DFT results

formula  space group  method  ⟨d⟩ from the Mo site to its 6 NNs [Å]
Mo₄S₄Se₃Te  Pm, monoclinic  r²SCAN+rVV10  2.492
TaMoO₄  P2₁/c, monoclinic  PBE  2.124